Computed values

r2SCAN+rVV10 on rescaled rev-vdW-DF2 geometries predicts that oxygen ingress at the (110) face of tungsten (6 O adatoms per cell (10.5 per nm²), the least tightly bound one going from its lowest-energy adsorbed state to its lowest-energy absorbed state up to 2.15 Å deep, the rest staying on the surface) (remark: not checked against measurements; the saddle leads to a state with another adatom moved) has an overall barrier (without zero-point energy) of 3.93 eV.
ωB97M-V/C-PCM//B3LYP-D4 gives aqueous Al-P scission with HF as the etching species (AlCl2(H2O)-PH2 cluster for AlP) (3 additional explicit water molecules, 1 M etchant, pathway in which the metal first binds the incoming group) (remark: this method missed its lab check; includes the metal's uptake of water; the metal may hold too few waters) a Gibbs energy of the reactant complex relative to the separated reactants (25 °C) of 0.4 kJ/mol, a Gibbs energy of the first transition state relative to the separated reactants (3 H transfers, 25 °C) of -3.5 kJ/mol, a Gibbs energy of the first intermediate relative to the separated reactants (with the bond whole and no new group other than water on the metal, 25 °C) of -84.5 kJ/mol, a Gibbs energy of the second transition state relative to the separated reactants (Al-F forms and H transfer, 25 °C) of -24.7 kJ/mol, a Gibbs energy of the second intermediate relative to the separated reactants (with the bond whole and a new group other than water on the metal, 25 °C) of -115.7 kJ/mol and a Gibbs energy of the product complex relative to the separated reactants (25 °C) of -126.7 kJ/mol.
harmonic transition-state theory on RPBE//rev-vdW-DF2 predicts that the formation of CH3CHI* and H* from CH3CH2I* on the Mo(110) slab with Cp preadsorbed at a surface density of 2.3 nm⁻² (lateral cell area: 1.75 nm²) (remark: any barrier to entering the layer is left out; only an estimate, as no saddle converged; may be too fast, as any rise to the separated fragments isn't counted; a reactant or product has no intact minimum; further bonds break past the saddle) has a log10 of the reaction probability per collision from the gas (300 °C, if the layer doesn't block it) of -8.9.
r2SCAN meta-GGA gives substitutional Ge on the Rh site at the Σ3 (112)[1-10] symmetric tilt grain boundary of CsCl-type RhAl (one solute per 0.87 nm² of boundary area) (remark: not checked against measurements) a segregation energy from a substitutional site in bulk RhAl (negative if bound) (most stable site) of -1.30 eV.
r2SCAN molecular dynamics gives the recoil ejection of TiCl from the surface of chlorinated rutile TiO2(110), with 2.6 terminal Cl and 2.6 bridging Cl per nm² (one run with TiCl recoiling as a unit at an initial 23.34 eV along the outward normal, bound to the surface by 5 Ti–O bonds, its Ti starting 2.21 Å below the uppermost atom, 1.15 nm² supercell at 0 K) a rise of the TiCl (at 7.38 fs) of 0.540 Å, a rise of the TiCl (at 14.93 fs) of 1.06 Å, a rise of the TiCl (at 22.81 fs) of 1.55 Å, a rise of the TiCl (at 31.3 fs) of 2.01 Å, a rise of the TiCl (at 42.47 fs) of 2.52 Å and a rise of the TiCl (at 56.11 fs) of 3.05 Å.
ωB97M-V/SMD//B3LYP-D4 predicts that scission of the hafnium–oxygen bond of Hf(OH)3-OY(OH)2(H2O), a cluster model of doped or mixed HfO2, by HCl in water (3 extra explicit H2O, [preassociated etchant] = 1 M, via initial coordination of the entering group to the metal) (remark: this method missed its lab check; the metal has fewer neighbors than in many solids, so may react far more easily than its film; the metal may hold too few waters; ωB97M-V's barriers on metals are below measured ones; forms with a further bridge, which can be much lower, were left out) has a gas-phase electronic part of the Gibbs energy barrier at 25 °C of 85.8 kJ/mol, a continuum solvation part of the Gibbs energy barrier at 25 °C of -15.2 kJ/mol, a zero-point part of the Gibbs energy barrier at 25 °C of -3.3 kJ/mol, a thermal enthalpy part of the Gibbs energy barrier at 25 °C of 0.6 kJ/mol and an entropic (-TΔS) part of the Gibbs energy barrier at 25 °C of -3.5 kJ/mol.
r2SCAN-D4/SMD//B3LYP-D4 gives the aqueous oxidation of the Si-H bond of SiH3-H by peracetic acid with HF (+3 explicit H2O, [preassociated etchant] = 1 M, one-step oxidation) (remark: this method missed its lab check; the change with temperature is unreliable) a log10 of the Eyring rate per bond in s⁻¹ (80 °C, 1 mol/L of preassociated etchant) of -0.9.
r2SCAN on r2SCAN+rVV10 geometries gives the reaction Hf-O + NH3 → Hf-NH2 + H-O of one molecule with one Hf-O bond in HfAl2O5 in non-crystalline form (at one 1.95 Å bond selected for a low transition-state energy, attacked Hf coordinated by 6 O, leaving O by 1 Al and 1 Hf, Hf–O–Al angle 161°) (remark: the same calculation in r2SCAN+rVV10 missed its lab check on reaction energies; a learned potential made the glass; other bonds change too; the search is unsure in glasses with a metal; the attacked bond doesn't fully break; includes a lasting rearrangement of the glass) a reaction energy (from the free gas and the empty glass, negative if favourable) of 0.52 eV.
HSE06 hybrid DFT gives Nb on N's site in free-standing monolayer h-BN (remark: the same atoms are lower as another defect; such values missed their lab check) a transition level above valence band (+1/0) of 1.76 eV, a transition level relative to the vacuum level (+1/0) of -4.81 eV, a transition level above valence band (0/-1) of 4.32 eV and a transition level relative to the vacuum level (0/-1) of -2.25 eV.
ωB97X-D3(BJ) gives gaseous ZrCl3(hmds) (name: (bis(trimethylsilyl)amido)trichlorozirconium) a Hirshfeld charge on the Zr atom of 0.63 e, a least positive Hirshfeld charge on one Cl atom of -0.21 e, a most positive Hirshfeld charge on one Cl atom of -0.17 e and a Hirshfeld charge on the bis(trimethylsilyl)amido ligand of -0.05 e.
PBEsol on HSE06 geometries predicts that Mn_Mg in MgO (charge +1, spin 2, about D4h symmetry, nucleus: O with 1 Mn at 1.98 Å and 5 Mg at 2.12 to 2.26 Å, 1.98 Å from the atom with the most spin, mean of 4 alike) has an isotropic ¹⁷O hyperfine coupling a of -1.93 MHz, an axial ¹⁷O hyperfine coupling b (A∥ = a + 2b) of 1.40 MHz, a quadrupole coupling eQVzz/h of ¹⁷O of -2.87 MHz and a net spin on the atom (in its Voronoi cell) of 0.037 electrons.
HSE06 on r2SCAN geometries gives an extra tungsten atom in amorphous hydrogenated silicon carbide (a-SiC:H) with H content of 42% (+3 charge state, Fermi level at the middle of the gap, averaged over supercells using the most stable site in each) (remark: not checked against measurements; the glass is a bond-switching model; charge or spin leaves the guest in some cells) a solution energy (against a free W atom) of 0.58 eV.
PBEsol ΔSCF on HSE06 geometries gives an N atom (bonded to 4 Ga at 1.91 to 1.97 Å; 2.6 Å from the defect's centre; 1.6 Å into the GaN from the interface at the Ga face (0001) of GaN) at an N vacancy with added F (charge 0; 2.2 Å into the GaN from the interface at the Ga face (0001) of GaN) in a stack of Al0.25Ga0.75N/GaN(0001) with the Al0.25Ga0.75N coherently strained to the substrate (remark: atoms' shifts narrowly missed their lab check; one small model of the interface; the alloy is an ordered stand-in) a core-level N 1s binding-energy shift (relative to the same atom without the defect) of 0.00 eV, an initial-state part of the N 1s shift (relative to the same atom without the defect) of -0.04 eV and a final-state (screening) part of the N 1s shift (relative to the same atom without the defect) of 0.04 eV.
PBEsol on r2SCAN geometries predicts that Au_Zr in orthorhombic ZrSi2 (Cmcm) (remark: not checked against measurements) has a solution energy (against bulk Au and bulk Zr) of 4.05 eV.
r2SCAN meta-GGA gives AlSb (F-43m) with Si on 3.12% of the Al sites (5.4×10²⁰ cm⁻³) (periodic array of neutral dopants, at the undoped r2SCAN+rVV10 lattice, site symmetry -43m) (remark: not checked against measurements) a mean nearest-neighbor distance of Si of 2.660 Å, a displacement of Si from the lattice site of 0.00 Å and a mean nearest-neighbor distance of the replaced atom in the undoped host of 2.667 Å.
r2SCAN on r2SCAN+rVV10 geometries gives the reaction La-O + H2O → La-OH + H-O of one molecule with one La-O bond in La2Hf2O7 in non-crystalline form (one scissile bond of 2.42 Å picked for a low-energy TS, attacked La centre bearing 6 O, departing O bearing 1 Hf and 2 La at 104° and 131° to the scissile bond) (remark: barely checked against measurements; a learned potential made the glass; other bonds change too; probably about 0.2 eV too low, to judge by coupled cluster on molecules; the search is unsure in glasses with a metal; next to no barrier is left with zero-point energy; the attacked bond doesn't fully break) an activation barrier (from the molecule's lowest state beside the bond) of 0.08 eV.